r²SCAN run on ordered CdTe0.75S0.25 [P3m1] finished: density = 5.50 g/cm³, energy above competing phases = 39 meV/atom, cohesive energy = 2.34 eV/atom
r²SCAN run on Ba4Pb3Ti4Nb4O24 [P-43m] finished: density = 6.84 g/cm³, energy above competing phases = 49 meV/atom, cohesive energy = 6.22 eV/atom, states at Fermi level = 0.20 per eV per atom
r²SCAN run on AgCuO3 [Cc] finished: density = 6.55 g/cm³, energy above competing phases = 121 meV/atom, cohesive energy = 3.35 eV/atom
r²SCAN run on BiSc7Se12 [C2/m] finished: density = 4.82 g/cm³, energy above competing phases = 18 meV/atom, cohesive energy = 4.80 eV/atom
r²SCAN run on silicon(IV) oxide [R32] finished: density = 2.10 g/cm³, energy above competing phases = 40 meV/atom; vs experiment: SiO2 (amorphous, fused quartz): density 2200 kg/m³ (298 K)
r²SCAN run on gallium(III) antimonide finished: density = 5.52 g/cm³, energy above competing phases = -235 meV/atom, cohesive energy = 2.93 eV/atom; vs experiment: density 5.619 g/cm³ (sphalerite), cohesive energy 139 kcal/mol (four-coordinate structure)
r²SCAN run on LuPdCu3Sn [R3m] finished: density = 10.39 g/cm³, energy above competing phases = 28 meV/atom, cohesive energy = 4.31 eV/atom, states at Fermi level = 0.052 per eV per atom
r²SCAN run on W4Re2C5 [R3m] finished: density = 16.40 g/cm³, energy above competing phases = 58 meV/atom, cohesive energy = 7.82 eV/atom, states at Fermi level = 0.27 per eV per atom
r²SCAN run on β-MgMoO4 [C2/m] finished: density = 3.81 g/cm³, energy above competing phases = -46 meV/atom, cohesive energy = 5.61 eV/atom
r²SCAN+U run on VMo3O11F [P1] finished: density = 4.25 g/cm³, energy above competing phases = 16 meV/atom
r²SCAN run on YSnRuO6 [Pna21] finished: density = 6.20 g/cm³, energy above competing phases = 20 meV/atom, cohesive energy = 5.55 eV/atom
r²SCAN+U run on Cs2NpO4 [I4/mmm] finished: density = 6.57 g/cm³, energy above competing phases = -101 meV/atom
r²SCAN run on La3YN4 [I-43m] finished: density = 6.62 g/cm³, energy above competing phases = 42 meV/atom, cohesive energy = 5.98 eV/atom
r²SCAN+rVV10 run on HgZnS2 [I-42d] finished: density = 6.18 g/cm³, energy above competing phases = 25 meV/atom, cohesive energy = 2.73 eV/atom
r²SCAN run on silver indium ditelluride [I-42d] finished: density = 5.82 g/cm³, energy above competing phases = -43 meV/atom, cohesive energy = 2.83 eV/atom; vs experiment: density 6.08 g/cm³ (chalcopyrite), cohesive energy 2.68 eV per atom (heat of atomization)
r²SCAN+U run on RbNaMo2O4 [P63/mmc] finished: density = 5.71 g/cm³, energy above competing phases = 48 meV/atom
r²SCAN+rVV10 run on CaGe4Se5 [P1] finished: density = 5.05 g/cm³, energy above competing phases = 76 meV/atom, cohesive energy = 3.78 eV/atom
r²SCAN run on tungsten silicide [F222], nonmagnetic calculation finished: density = 9.92 g/cm³, cohesive energy = 6.05 eV/atom, states at Fermi level = 0.063 per eV per atom; vs experiment: WSi2 (tetragonal, I4/mmm): density 9.87 g/cm³ (theoretical density)
vdW-DF-cx run on ZrGeSb [P4/nmm] finished: density = 7.63 g/cm³, energy above competing phases = 2 meV/atom, states at Fermi level = 0.33 per eV per atom
r²SCAN run on Li2MgNiO4 [P2/c] finished: density = 3.98 g/cm³, energy above competing phases = 15 meV/atom, cohesive energy = 4.59 eV/atom
r²SCAN run on MnGe2O6 [P42/mnm] finished: density = 5.88 g/cm³, energy above competing phases = 6 meV/atom, cohesive energy = 4.99 eV/atom
r²SCAN+D4 run on Tm2ZnO2Cl4 [P-3m1] finished: density = 5.45 g/cm³, energy above competing phases = 16 meV/atom
r²SCAN+rVV10 run on ZnGeSe3 [C2221] finished: density = 5.04 g/cm³, energy above competing phases = 10 meV/atom, cohesive energy = 3.27 eV/atom
r²SCAN run on Ir4BeSi2 [P4/mmm] finished: density = 15.20 g/cm³, cohesive energy = 6.67 eV/atom, states at Fermi level = 0.242 per eV per atom